DFT results

We ran DFT (PBEsol) on orthorhombic ordered Ta$_{0.5}$Nb$_{0.5}$N (Pmm2, No. 25) and found that its mean density of states in a window of roughly ±0.4 eV centred on E$_{F}$ is 0.093 states/eV per atom, its G$_{VRH}$ is 243.3 GPa, its Young's modulus E in the Hill approximation is 593.0 GPa and its polycrystalline Poisson's ratio ν (Hill average) is 0.219.
When rhombohedral ordered K$_{2}$Se$_{0.5}$Te$_{0.5}$ (11$\bar{2}$0) (R$\bar{3}$m, No. 166) (d$_{slab}$ = 8.3 Å) is calculated with HSE06@PBE, the ionization potential is 4.3 eV.
We ran DFT (PBEsol) on the neutral point defect V$_{\mathrm{Ga}}$ (site 2 of 2) in triclinic ordered Ga$_{0.5}$Al$_{0.5}$P (P1, No. 1) (32 atoms per supercell, pure elements as reference) and found that its energy of formation is 4.6 eV.
When the point defect Sb$_{\mathrm{Se}}$ in a sheet of ordered AlTe$_{0.5}$Se$_{0.5}$ (1 in every 9 substituted) is calculated with WC (remark: doubtful), the ionization potential is 4.9 eV.